Calculated properties

Task: estimate the r2SCAN result for orthorhombic BaIr2Ga2 (Fddd).
Answer: main component Vzz of the EFG tensor at Ir 31.1 ×10²¹ V/m² and quadrupole asymmetry parameter for iridium 0.06

Q: What does r2SCAN give for rhombohedral Pt2ZnGa4 (R-3m)?
A: The main component Vzz of the EFG tensor at Pt is -14.4 ×10²¹ V/m² and the quadrupole asymmetry parameter for platinum is 0.00.

Task: estimate the r2SCAN result for tetragonal BaCuAuP (P4/nmm).
Answer: main component Vzz of the EFG tensor at Au 42.3 ×10²¹ V/m², quadrupole asymmetry parameter for gold 0.00, magnitude of e²qQ/h at the Au site 560 MHz and highest Au NQR frequency 280 MHz

Task: estimate the r2SCAN+rVV10 result for triclinic AuS2Cl2 (P-1).
Answer: main component Vzz of the EFG tensor at Au -12.6 ×10²¹ V/m², quadrupole asymmetry parameter for gold 0.68, magnitude of e²qQ/h at the Au site 167 MHz and highest Au NQR frequency 89.8 MHz

Q: What does r2SCAN give for L10 PdPt?
A: The main component Vzz of the EFG tensor at Pt is -0.36 ×10²¹ V/m² and the quadrupole asymmetry parameter for platinum is 0.00.

Task: estimate the r2SCAN result for tetragonal Y2AuIn (P4/mmm).
Answer: main component Vzz of the EFG tensor at Au 5.07 ×10²¹ V/m², quadrupole asymmetry parameter for gold 0.00, magnitude of e²qQ/h at the Au site 67.0 MHz and highest Au NQR frequency 33.5 MHz

Task: estimate the r2SCAN result for La2PdPtCu (P21/m).
Answer: main component Vzz of the EFG tensor at Pt -30.5 ×10²¹ V/m² and quadrupole asymmetry parameter for platinum 0.43

Task: estimate the r2SCAN result for monoclinic Ca8Ga2Ge (C2/m).
Answer: main component Vzz of the EFG tensor at Ga -4.81 ×10²¹ V/m², quadrupole asymmetry parameter for gallium 0.83, magnitude of e²qQ/h at the Ga site 19.9 MHz, highest Ga NQR frequency 11.0 MHz, main component Vzz of the EFG tensor at Ge 4.17 ×10²¹ V/m² and quadrupole asymmetry parameter for germanium 0.48

Task: estimate the r2SCAN result for orthorhombic Sc11Pt4Al9 (Cmmm).
Answer: main component Vzz of the EFG tensor at Pt 35.1 ×10²¹ V/m² and quadrupole asymmetry parameter for platinum 0.63

Q: What does r2SCAN give for monoclinic Yb5Pt2 (C2/c)?
A: The main component Vzz of the EFG tensor at Pt is 9.77 ×10²¹ V/m² and the quadrupole asymmetry parameter for platinum is 0.32.

Task: estimate the r2SCAN+rVV10 result for orthorhombic Cs2AuF (Pnma).
Answer: main component Vzz of the EFG tensor at Au -2.65 ×10²¹ V/m², quadrupole asymmetry parameter for gold 0.49, magnitude of e²qQ/h at the Au site 35.0 MHz and highest Au NQR frequency 18.2 MHz

Task: estimate the r2SCAN result for hexagonal LaPd2Au3 (P6/mmm).
Answer: main component Vzz of the EFG tensor at Au -23.4 ×10²¹ V/m², quadrupole asymmetry parameter for gold 0.94, magnitude of e²qQ/h at the Au site 309 MHz and highest Au NQR frequency 176 MHz

Task: estimate the r2SCAN result for tetragonal SrAu4Cd2 (I4/mmm).
Answer: main component Vzz of the EFG tensor at Au 11.1 ×10²¹ V/m² and quadrupole asymmetry parameter for gold 0.88

Q: What does r2SCAN give for Rb2OsF6 (P-3m1)?
A: The main component Vzz of the EFG tensor at Os is 38.0 ×10²¹ V/m² and the quadrupole asymmetry parameter for osmium is 0.20.

Task: estimate the r2SCAN+U result for monoclinic CuHgMn2O6 (C2/m).
Answer: main component Vzz of the EFG tensor at Hg -56.3 ×10²¹ V/m² and quadrupole asymmetry parameter for mercury 0.18

Task: estimate the r2SCAN result for Mg3CuAu2 (Cmmm).
Answer: main component Vzz of the EFG tensor at Au 3.14 ×10²¹ V/m², quadrupole asymmetry parameter for gold 0.01, magnitude of e²qQ/h at the Au site 41.5 MHz and highest Au NQR frequency 20.8 MHz

Q: What does r2SCAN give for Sc2Au2Ga (P4/mbm)?
A: The main component Vzz of the EFG tensor at Au is -16.6 ×10²¹ V/m² and the quadrupole asymmetry parameter for gold is 0.99.

Task: estimate the r2SCAN result for tetragonal HfZrAuIn (P4mm).
Answer: main component Vzz of the EFG tensor at Au -20.3 ×10²¹ V/m², quadrupole asymmetry parameter for gold 0.00, magnitude of e²qQ/h at the Au site 269 MHz and highest Au NQR frequency 134 MHz

Task: estimate the r2SCAN+rVV10 result for Ca2IrAl (R3m).
Answer: main component Vzz of the EFG tensor at Ir 5.28 ×10²¹ V/m², quadrupole asymmetry parameter for iridium 0.00, magnitude of e²qQ/h at the Ir site 104 MHz and highest Ir NQR frequency 52.1 MHz

Task: estimate the r2SCAN result for CaIrInSn (Cmc21).
Answer: main component Vzz of the EFG tensor at Ir -7.29 ×10²¹ V/m² and quadrupole asymmetry parameter for iridium 0.79

Task: estimate the r2SCAN result for Sc2NiPtC (P4/mmm).
Answer: main component Vzz of the EFG tensor at Pt 4.63 ×10²¹ V/m² and quadrupole asymmetry parameter for platinum 0.00

Q: What does r2SCAN give for monoclinic Ba4RhAu2 (C2/m)?
A: The main component Vzz of the EFG tensor at Rh is 3.24 ×10²¹ V/m², the quadrupole asymmetry parameter for rhodium is 1, the main component Vzz of the EFG tensor at Au is -3.74 ×10²¹ V/m², the quadrupole asymmetry parameter for gold is 0.46, the magnitude of e²qQ/h at the Au site is 49.5 MHz and the highest Au NQR frequency is 25.6 MHz.

Q: What does r2SCAN+rVV10 give for rhombohedral Pb6HgCl12 (R-3)?
A: The main component Vzz of the EFG tensor at Hg is 3.73 ×10²¹ V/m², the quadrupole asymmetry parameter for mercury is 0.00, the magnitude of e²qQ/h at the Hg site is 34.9 MHz and the highest Hg NQR frequency is 17.4 MHz.

Task: estimate the r2SCAN result for monoclinic Ba8RhAu2Zn (P2/m).
Answer: main component Vzz of the EFG tensor at Rh -0.93 ×10²¹ V/m², quadrupole asymmetry parameter for rhodium 0.87, main component Vzz of the EFG tensor at Au 3.81 ×10²¹ V/m², quadrupole asymmetry parameter for gold 0.90, magnitude of e²qQ/h at the Au site 50.4 MHz and highest Au NQR frequency 28.4 MHz

Q: What does r2SCAN+rVV10 give for triclinic KOs2O8 (P-1)?
A: The main component Vzz of the EFG tensor at Os is -8.70 ×10²¹ V/m² and the quadrupole asymmetry parameter for osmium is 0.36.

Q: What does r2SCAN give for trigonal Tl3AcOs2O9 (P-3m1)?
A: The main component Vzz of the EFG tensor at Os is 5.18 ×10²¹ V/m², the quadrupole asymmetry parameter for osmium is 0.06, the magnitude of e²qQ/h at the Os site is 108 MHz and the highest Os NQR frequency is 53.8 MHz.

Task: estimate the r2SCAN result for V5Ru4Pt (P4/mmm).
Answer: main component Vzz of the EFG tensor at Pt -5.27 ×10²¹ V/m² and quadrupole asymmetry parameter for platinum 0.02

Q: What does r2SCAN give for cubic Cs4Au3 (I-43d)?
A: The main component Vzz of the EFG tensor at Au is -0.77 ×10²¹ V/m² and the quadrupole asymmetry parameter for gold is 0.00.

Task: estimate the r2SCAN+U result for triclinic Ac2MnIrO8 (P-1).
Answer: main component Vzz of the EFG tensor at Ir -8.86 ×10²¹ V/m², quadrupole asymmetry parameter for iridium 0.79, magnitude of e²qQ/h at the Ir site 175 MHz and highest Ir NQR frequency 96.2 MHz

Q: What does r2SCAN give for monoclinic PdPt2In2 (C2/c)?
A: The main component Vzz of the EFG tensor at Pt is -19.8 ×10²¹ V/m² and the quadrupole asymmetry parameter for platinum is 0.41.

Q: What does r2SCAN give for tetragonal PaIrAl5 (P4/mmm)?
A: The main component Vzz of the EFG tensor at Ir is -4.96 ×10²¹ V/m², the quadrupole asymmetry parameter for iridium is 0.00, the magnitude of e²qQ/h at the Ir site is 97.8 MHz and the highest Ir NQR frequency is 48.9 MHz.

Q: What does r2SCAN give for hexagonal ZrRhPt (P63/mmc)?
A: The main component Vzz of the EFG tensor at Pt is -13.5 ×10²¹ V/m² and the quadrupole asymmetry parameter for platinum is 0.00.